Simulation summary

a near-interface hydrogen interstitial in HfO₂/SiO₂/strained Si₀.₇₅Ge₀.₂₅(001) (lattice-matched in plane to Si) (1.4 Å into the amorphous SiO2 from interface 4, the lower (001) face of Si0.75Ge0.25 against SiO2, bonded to 1 Si at charge +1, bonded to 1 Si at charge -1) was studied in r²SCAN (remark: one site in one model; its rebonding leaves an atom further out short of a bond; the same calculation in HSE06 missed its lab check), where its thermodynamic charge-state transition energy (+1/0) from the valence band top of Si₀.₇₅Ge₀.₂₅ equals 0.05 eV and its thermodynamic charge-state transition energy (0/-1) from the valence band top of Si₀.₇₅Ge₀.₂₅ equals 0.51 eV.

Within HSE, an O vacancy with added F near the interface of SiO₂ on Si₀.₇₅Ge₀.₂₅(001) strained to Si (5.6 Å into the a-SiO₂ from interface 1) (remark: one site in one model; this method missed its lab check) is found to have a thermodynamic charge-state transition energy (+1/0) from the valence band top of Si₀.₇₅Ge₀.₂₅ of 0.78 eV and a thermodynamic charge-state transition energy (0/-1) from the valence band top of Si₀.₇₅Ge₀.₂₅ of 0.90 eV.

Pt on Si's site near the interface of pseudomorphic Si0.75Ge0.25 on Si(001) (depth 1.9 Å in Si (interface 1), site coordinated by 4 Si) was studied in HSE (remark: one site in one model), where its thermodynamic charge-state transition energy (+1/0) from the valence band top of Si₀.₇₅Ge₀.₂₅ equals 0.03 eV, its EC − Et (+1/0, Si₀.₇₅Ge₀.₂₅) equals 0.89 eV, its E(+1/0) − EV, with EV of Si equals 0.29 eV, its trap level depth Ec − Et for the +1/0 transition, relative to Ec of silicon equals 0.84 eV, its thermodynamic charge-state transition energy (0/-1) from the valence band top of Si₀.₇₅Ge₀.₂₅ equals 0.63 eV and its EC − Et (0/-1, Si₀.₇₅Ge₀.₂₅) equals 0.28 eV.